Calculated properties

We ran r2SCAN+rVV10 on ZrGe2(010) deposited on VRh3(100) and found that its ideal work of separation is 5.42 J/m², its shortest interatomic distance across the interface is 2.49 angstrom and its contact potential difference V_CPD is -0.73 eV.
When Fe(110) on TiO2(101) (anatase structure) is calculated with r2SCAN+rVV10 (remark: this method failed a lab check: a work of adhesion's change between two substrates), the ideal work of separation is 1.70 J/m², the work of adhesion (limited to the metal's work of cohesion) is 1.70 J/m² and the Young–Dupré contact angle is 114 deg.
We ran r2SCAN+rVV10 on P4/nmm LaCuOSe(101) on P-3m1 Pr2O2S(01-11) and found that its ideal work of separation is 0.71 J/m², its shortest interatomic distance across the interface is 2.24 angstrom and its dipole potential step across the interface is 0.46 eV.
We ran r2SCAN+rVV10 on Fm-3m NiO(100) on I-42d MgSiAs2(001) and found that its ideal work of separation is 1.00 J/m², its shortest interatomic distance across the interface is 2.02 angstrom and its dipole potential step across the interface is -1.08 eV.
When V(111) deposited on InSe(0001) [P-6m2] is calculated with r2SCAN+rVV10 (remark: this method failed a lab check: work of separation), the ideal work of separation is 2.76 J/m².
We ran r2SCAN+rVV10 on the interface between Pd(001) and delafossite-type PdCoO2(01−11) and found that its ideal work of separation is 2.13 J/m², its work of adhesion (limited to the metal's work of cohesion) is 2.13 J/m², its Young–Dupré contact angle is 89 deg and its interface distance d_int is 1.43 angstrom.
We ran r2SCAN+rVV10 on R-3m SmSI(0001) on P-3m1 ZrSe2(0001) and found that its ideal work of separation is 0.21 J/m², its shortest interatomic distance across the interface is 3.59 angstrom and its dipole potential step across the interface is -0.11 eV.
When the interface between Ru(0001) and CuAl2-type Ni2B(112) is calculated with r2SCAN+rVV10, the ideal work of separation is 4.80 J/m², the work of adhesion (limited to the metal's work of cohesion) is 4.80 J/m², the Young–Dupré contact angle is 61 deg and the interface distance d_int is 1.76 angstrom.